Simulation summary

According to r²SCAN, the recoil ejection of H from the surface of H-terminated Si(100)-(2×1) (one H per dimer atom) after addition of 3.4 HF per nm² (H atom 1.92 Å below the topmost atom, with 1 H-Si bond to the surface, recoil along the outward surface normal, 1.18 nm² cell, 0 K) (remark: this method missed its lab check on differences between elements' cohesive energies) has a frozen-geometry removal energy E_rem of neutral H of 3.50 eV.
At the HISS level, a vacancy on the Ga sublattice adjacent to a Ca atom occupying a Ga lattice site in beta-gallium oxide in C2/m (on Ga bonded to 4 O at 1.84 Å on average and Ga bonded to 6 O at 2.00 Å on average, magnetization 2 μB per cell at charge 0 and 1 μB per cell at charge -1) (remark: the same atoms are lower as another defect) shows a mass-weighted displacement ΔQ between charge states 0 and -1 of 2.75 amu^½ Å and a maximum atomic displacement between charge states 0 and -1 of 0.17 angstrom.
At the HISS level, defect complex V_In + 2 H near the heterointerface of an amorphous HfO2 film on amorphous In2O3 (in the amorphous In2O3, 3.0 Å away from interface 1) (remark: one site in one model; the glass itself may hold the carrier; includes a wider rearrangement of the stack; the same calculation in HSE06 missed its lab check) shows a defect level (+1/-1) above EV of a-In2O3 of 2.41 eV.
According to HSE06 ΔSCF on r2SCAN geometries, amorphous indium gallium zinc oxide with an atomic ratio of In:Ga:Zn = 2:1:3 (quenched structure 4, no defects) (remark: such values missed their lab check; a learned potential made the glass) has a shift in the average binding-energy separation (O 1s minus In 3d) with respect to crystalline In2O3 of -0.10 eV, a shift of the average ΔBE (O 1s − Ga 2p) from its value in crystalline β-Ga2O3 of -0.56 eV and a shift in the average binding-energy separation (O 1s minus Zn 2p) with respect to crystalline ZnO of -0.45 eV.